compound  case  functional  remark  result
reaction Ir(acac)(CO)2* → Ir(CO)2* + acac* on Ir(111) precovered with 1.2 acac per nm²  1.61 nm² cell, acac: acetylacetonate  harmonic transition-state theory on RPBE//rev-vdW-DF2  the saddle has no imaginary mode on a rigid slab; DFT didn't follow the whole path; may be too fast, as any rise to the separated fragments isn't counted  log10 of the rate constant of the forward reaction in s⁻¹ at 200 °C -3.4; log10 of the rate constant of the forward reaction in s⁻¹ at 300 °C -0.7; log10 of the rate constant of the forward reaction in s⁻¹ at 400 °C 1.2; decadic logarithm of the reactive sticking coefficient at 300 °C in the absence of blocking by the layer -17.1
reaction Ru(C6H6)(chd)* → Ru(cyclo[CH2CHCHCHCHCH])(C6H6)* + H* on Ru(0001) precovered with 7.5 O per nm²  1.59 nm² cell, chd: 1,3-cyclohexadiene  harmonic transition-state theory on r2SCAN+rVV10//rev-vdW-DF2  the same calculation in rev-vdW-DF2 missed its lab check on clean surfaces' barriers; may be too fast, as any rise to the separated fragments isn't counted  log10 of the rate constant of the forward reaction in s⁻¹ at 200 °C -0.4; log10 of the rate constant of the forward reaction in s⁻¹ at 300 °C 2.0; log10 of the rate constant of the forward reaction in s⁻¹ at 400 °C 3.6
CO dissociation (CO* → C* + O*) on Mo(110) with atomic carbon preadsorbed at 8.9 nm⁻²  cell cross-section 1.12 nm^2  harmonic transition-state theory on RPBE//rev-vdW-DF2  the surface itself rearranges; the layer rearranges into a higher form than its reference, and a lower one may exist; the layer has a lower arrangement that the search missed; may include a further rebuilding of the surface  log10 of the rate constant of the forward reaction in s⁻¹ at 200 °C 5.1; log10 of the rate constant of the forward reaction in s⁻¹ at 300 °C 6.5; log10 of the rate constant of the forward reaction in s⁻¹ at 400 °C 7.4; log10 of the reverse rate coefficient in s⁻¹ per surface site at 300 °C, for unit coverages of the reacting species -6.2
the reaction NH3* + I* → NH2* + HI* on Al/Rh-terminated RhAl(110)  -  harmonic transition-state theory on rev-vdW-DF2  this method missed its lab check on barriers  log10 of the forward reaction rate per site in s⁻¹ at unit coverages and 200 °C -5.4; log10 of the forward reaction rate per site in s⁻¹ at unit coverages and 300 °C -2.4; log10 of the forward reaction rate per site in s⁻¹ at unit coverages and 400 °C -0.3; log10 of the reverse rate coefficient in s⁻¹ per surface site at 300 °C, for unit coverages of the reacting species 11.9
the reaction Ta(CH3O)2(NH)* + H* → Ta(CH3O)(NH)* + CH3OH* on N-terminated ε-TaN(10-11)  -  harmonic transition-state theory on r2SCAN+rVV10//rev-vdW-DF2  the same calculation in rev-vdW-DF2 missed its lab check on barriers; the saddle is only one stage's, and another may be higher; DFT didn't follow the whole path  log10 of the forward reaction rate per site in s⁻¹ at unit coverages and 200 °C -20.2; log10 of the forward reaction rate per site in s⁻¹ at unit coverages and 300 °C -14.2; log10 of the forward reaction rate per site in s⁻¹ at unit coverages and 400 °C -10.0; log10 of the reverse rate coefficient in s⁻¹ per surface site at 300 °C, for unit coverages of the reacting species 3.4
the reaction TiCpCl3* → TiCl3* + (Cp)* on Si-terminated C54-TiSi2(111)  -  harmonic transition-state theory on rev-vdW-DF2  this method missed its lab check on barriers; DFT didn't follow the whole path  log10 of the rate constant of the forward reaction in s⁻¹ at 200 °C 2.5; log10 of the rate constant of the forward reaction in s⁻¹ at 300 °C 4.1; log10 of the rate constant of the forward reaction in s⁻¹ at 400 °C 5.3; log10 of the reactive uptake coefficient per gas-surface collision at T = 300 °C -8.1
cleavage of iodine from surface-bound SiI$_{2}$, with SiI and I both staying adsorbed, on Mo$_{3}$Si(110) terminated by silicon  -  harmonic transition-state theory on optB88-vdW//rev-vdW-DF2  the same calculation in rev-vdW-DF2 missed its lab check on barriers; no saddle, and the path may rise further  log10 of the rate constant of the forward reaction in s⁻¹ at 200 °C 12.0; log10 of the rate constant of the forward reaction in s⁻¹ at 300 °C 12.1; log10 of the rate constant of the forward reaction in s⁻¹ at 400 °C 12.1; log10 of the reverse rate coefficient in s⁻¹ per surface site at 300 °C, for unit coverages of the reacting species 12.7; log10 of the reactive uptake coefficient per gas-surface collision at T = 300 °C 0.0
reaction Ru(acac)* → Ru(CH3C(O)CC(CH3)O)* + H* on Al-terminated RuAl(100)  acac: acetylacetonate  harmonic transition-state theory on r2SCAN+rVV10//rev-vdW-DF2  the same calculation in rev-vdW-DF2 missed its lab check on barriers; the barrier may be too low, as DFT didn't follow the whole path  log10 of the rate constant of the forward reaction in s⁻¹ at 200 °C -0.3; log10 of the rate constant of the forward reaction in s⁻¹ at 300 °C 2.1; log10 of the rate constant of the forward reaction in s⁻¹ at 400 °C 3.7; log10 of the reverse rate coefficient in s⁻¹ per surface site at 300 °C, for unit coverages of the reacting species 9.0
surface reaction CH$_{3}$N(CH$_{2}$)CH$_{2}$CHN(C)CH$_{3}$_ads → CH$_{3}$N(C)CHCH$_{2}$N(CH$_{2}$)CH$_{2}$_ads + H_ads on CoAl(110), Al/Co termination  -  harmonic transition-state theory on r2SCAN+rVV10//rev-vdW-DF2  the same calculation in rev-vdW-DF2 missed its lab check on barriers; the slab's lower magnetic state isn't used  log10 of the rate constant of the forward reaction in s⁻¹ at 200 °C 8.9; log10 of the rate constant of the forward reaction in s⁻¹ at 300 °C 9.6; log10 of the rate constant of the forward reaction in s⁻¹ at 400 °C 10.1; log10 of the reverse rate coefficient in s⁻¹ per surface site at 300 °C, for unit coverages of the reacting species 5.1
Al(CH$_{3}$)$_{3}$Cl* + WOCl$_{3}$* → Al(CH$_{3}$)$_{2}$Cl* + WO(CH$_{3}$)Cl$_{3}$* on W(110)  -  harmonic transition-state theory on optB88-vdW//rev-vdW-DF2  the same calculation in rev-vdW-DF2 missed its lab check on barriers; a bond is so stretched that an adsorbate may be little more than its pieces; the barrier may be far too high, as the path may not begin at the reactant's lowest pose; only an estimate, as no saddle converged; further bonds break past the saddle  log10 of the forward reaction rate per site in s⁻¹ at unit coverages and 200 °C -17.5; log10 of the forward reaction rate per site in s⁻¹ at unit coverages and 300 °C -11.9; log10 of the forward reaction rate per site in s⁻¹ at unit coverages and 400 °C -8.0
CHCHCHCHCHCHCHCH* + O* → CHCHCHCHCHCHCCH* + OH* on Cu(111)  -  harmonic transition-state theory on optB88-vdW//rev-vdW-DF2  the same calculation in rev-vdW-DF2 missed its lab check on barriers  log10 of the forward reaction rate per site in s⁻¹ at unit coverages and 200 °C 1.9; log10 of the forward reaction rate per site in s⁻¹ at unit coverages and 300 °C 3.9; log10 of the forward reaction rate per site in s⁻¹ at unit coverages and 400 °C 5.3; log10 of the reverse rate coefficient in s⁻¹ per surface site at 300 °C, for unit coverages of the reacting species 2.9
reaction iPr-dad* → 2 CH3CH(CH3)NCH* on Ni(111)  iPr-dad: 1,4-diisopropyl-1,4-diazabutadiene  harmonic transition-state theory on r2SCAN+rVV10//rev-vdW-DF2  the same calculation in rev-vdW-DF2 missed its lab check on barriers  log10 of the rate constant of the forward reaction in s⁻¹ at 200 °C 7.3; log10 of the rate constant of the forward reaction in s⁻¹ at 300 °C 8.3; log10 of the rate constant of the forward reaction in s⁻¹ at 400 °C 9.1; log10 of the reverse rate coefficient in s⁻¹ per surface site at 300 °C, for unit coverages of the reacting species 7.7; log10 of the reactive uptake coefficient per gas-surface collision at T = 300 °C 0.0
formation of BH$_{2}$* and hfac* from BH$_{2}$OC(CF$_{3}$)(CHC(CF$_{3}$)(O))* on the (111) facet of Rh  hfac: hexafluoroacetylacetonate  harmonic transition-state theory on optB88-vdW//rev-vdW-DF2  the same calculation in rev-vdW-DF2 missed its lab check on barriers; a bond is so stretched that an adsorbate may be little more than its pieces; the barrier may be far too high, as the path may not begin at the reactant's lowest pose  log10 of the rate constant of the forward reaction in s⁻¹ at 200 °C 5.6; log10 of the rate constant of the forward reaction in s⁻¹ at 300 °C 6.8; log10 of the rate constant of the forward reaction in s⁻¹ at 400 °C 7.7
Cl atom transfer from adsorbed SiCl2CH3 to the Si-terminated NbSi2(10-12) surface, leaving SiClCH3*  -  harmonic transition-state theory on RPBE//rev-vdW-DF2  -  log10 of the rate constant of the forward reaction in s⁻¹ at 200 °C 9.2; log10 of the rate constant of the forward reaction in s⁻¹ at 300 °C 9.8; log10 of the rate constant of the forward reaction in s⁻¹ at 400 °C 10.2; log10 of the reverse rate coefficient in s⁻¹ per surface site at 300 °C, for unit coverages of the reacting species 6.5
elementary step AlH(CH$_{3}$)* + * → AlH* + CH$_{3}$* on Al-terminated Al$_{3}$Ti(110)  -  harmonic transition-state theory on rev-vdW-DF2  this method missed its lab check on barriers; the saddle is mainly another motion than the bond's breaking  log10 of the rate constant of the forward reaction in s⁻¹ at 200 °C 6.9; log10 of the rate constant of the forward reaction in s⁻¹ at 300 °C 7.9; log10 of the rate constant of the forward reaction in s⁻¹ at 400 °C 8.6; log10 of the reverse rate coefficient in s⁻¹ per surface site at 300 °C, for unit coverages of the reacting species 11.6
cleavage of iodine from surface-bound AlFI, with AlF and I both staying adsorbed, on Al$_{3}$Ta(110) terminated by aluminum  -  harmonic transition-state theory on rev-vdW-DF2  this method missed its lab check on barriers; the saddle has no imaginary mode on a rigid slab  log10 of the rate constant of the forward reaction in s⁻¹ at 200 °C 7.0; log10 of the rate constant of the forward reaction in s⁻¹ at 300 °C 8.1; log10 of the rate constant of the forward reaction in s⁻¹ at 400 °C 8.9; log10 of the reverse rate coefficient in s⁻¹ per surface site at 300 °C, for unit coverages of the reacting species 10.9